rev-vdW-DF2 predicts that BH2 adsorbed on Mo(110) precovered with 4.5 N(CH3)2 per nm² (1.12 nm² cell) (remark: the layer rearranges into a higher form than its reference, and a lower one may exist) has a d<sub>min</sub>(B–Mo), adsorbate B to surface Mo of 2.17 Å, a d<sub>min</sub>(H–Mo), adsorbate H to surface Mo of 1.85 Å and a max. B-H bond length (adsorbate) of 1.31 Å.